ordered Al2STe1.5Se0.5 in P1, No. 1 | SCAN+rVV10 (remark: doubtful) | harmonic mean of the directional hole effective masses 0.601 m₀
SrBi2SnO6 in R3, at 4 GPa | G0W0+BSE | binding energy E_b of the lowest-energy direct exciton 0.406 eV | photon energy of the first optically allowed exciton resonance 4.033 eV | BSE refractive index at 589 nm 2.516
Mg-Y-Zn-Pb compound MgYZn2Pb in I-4m2, No. 119 | MACE-MPA-0 (machine-learned potential) | volume per atom 22.2 Å³ per atom
copper tin gallium oxide (CuSn2GaO4) in C2/m, No. 12, uniaxial strain ε = +3% along [001] | optB88-vdW | computed E_g^dir 1.413 eV
Mg-Cu-Al compound MgCuAl in Imma, No. 74 | GGA-PBEsol | E_form -0.19 eV atom⁻¹
lithium rhodium selenide (LiRhSe2) in P-3m1, No. 164 | EV93 (remark: doubtful) | average electronic part of the relative permittivity 16.54 | direction-averaged n(0) 4.067
Sn5GeSi3C3 in Cm, No. 8, (010) plane strained biaxially by +2%, remaining dimensions unchanged | DFT-LDA | density of states within about 0.4 eV of the Fermi energy 0.105 states/eV per atom | elastic strain energy 10.96 meV atom⁻¹ | mean in-plane stress (negative in compression) 4.272 GPa
Ca2MgNBi in P4/mmm, No. 123 | WC | volume per atom 20.9 Å³ per atom
Ba2SnGe in Amm2, +2.25% biaxial strain in the (001) plane | optB88-vdW | density of states within about 0.2 eV of the Fermi energy 0.392 states/eV per atom | average Fermi velocity 3.388 10⁵ m/s | elastic strain energy 6.425 meV atom⁻¹ | mean in-plane stress (negative in compression) 1.254 GPa
zirconium iridium bismuth antimonide (Zr2Ir2BiSb) in P-4m2, No. 115 | optB88-vdW | volume per atom 22.4 Å³ per atom
SnGe8Pb3 in Pmm2, No. 25, under 1 GPa | SevenNet-0 (machine-learned potential) (remark: doubtful: it relaxed to a cell whose proportions differ from the given one's by over 8%; without LO-TO splitting) | highest-frequency Γ mode without LO–TO splitting 216 cm^-1
ordered In0.5Ga0.5As0.5Sb0.5 in I2_12_12_1, No. 24 | WC | volume per atom 28.3 Å³ per atom